At the DD-RSH-CAM level, the Se(Hg) defect in defect chalcopyrite Al2HgSe4 shows a trap level E_t − E_v (2+/+) of 0.42 eV, a trap depth E_c − E_t (2+/+) of 2.48 eV, a trap level E_t − E_v (+/0) of 0.95 eV, a trap depth E_c − E_t (+/0) of 1.95 eV, a trap level E_t − E_v (0/2−) of 2.18 eV and a trap depth E_c − E_t (0/2−) of 0.72 eV. According to r2SCAN, a dilute Cu solute in CaNi4Sn2 in I4/mcm (remark: it replaces Ni) has a ΔH_sol at saturation of 0.07 eV and a relaxation volume ΔV_rel of 2.0 Å³ per solute atom. At the r2SCAN+rVV10 level, a (001) slab of tetragonal Ag2GaInTe4 in No. 82 (terminated by a half-occupied layer of Te over AgGa, from the bulk band edges) shows a conduction band minimum below the vacuum level of 4.19 eV. At the r2SCAN+U level, rhombohedral MoO6Y3 in No. 148 shows a formation energy of -3.47 eV/atom. According to HSE06, the C(N)–Ga(Al) pair in AlN has a trap level E_t − E_v (+/0) of 0.70 eV, a trap depth E_c − E_t (+/0) of 4.90 eV, a trap level E_t − E_v (0/−) of 1.66 eV and a trap depth E_c − E_t (0/−) of 3.94 eV. According to r2SCAN, the (0001) surface of Mg2Ni3Rh in R-3m (ending in half a plane of Mg over 3 Ni) has a workfunction of 3.83 eV. At the HSE06 level, the Ge(Sb) defect in monoclinic AgGeO5Sb in No. 15 (remark: further charges may be stable) shows a trap level E_t − E_v (0/−) of 0.61 eV and a trap depth E_c − E_t (0/−) of 1.50 eV. At the r2SCAN+rVV10 level, a (001) slab of monoclinic CrSe3Sn in No. 11 (terminated by Se over Se and Sn) shows a workfunction of 5.44 eV.